Simulation summary

## breaking of the Si-O bond of Si(OH)3-OH by acid hydrolysis with H3O⁺ as the aqueous etchant, no additional explicit waters, 1 M etchant, associative pathway
LC-ωPBE-D3(BJ)/SMD//B3LYP-D4 results
remark: this method missed its lab check; the change with temperature is unreliable; with so few waters the barrier may be far off
log10 of the reaction rate per bond in 1/s from the Eyring equation at 80 °C with 1 M etchant: 5.2
log10 of the reaction rate per bond in 1/s from the Eyring equation at 160 °C with 1 M etchant: 5.7

## reaction [Cu(NH2OH)2(H2O)4]²⁺ + NH2OH ⇌ [Cu(NH2OH)3(H2O)3]²⁺ + H2O in aqueous solution, ligand, in any protonation state: hydroxylamine
ωB97M-V/SMD//B3LYP-D4 with no outer waters results
remark: this method missed its lab check; the method's mean absolute error on like measurements is 9.3 log units
log10 of the complex formation constant at 25 °C: 2.5
ΔG°_rxn(25 °C): -14.3 kJ mol⁻¹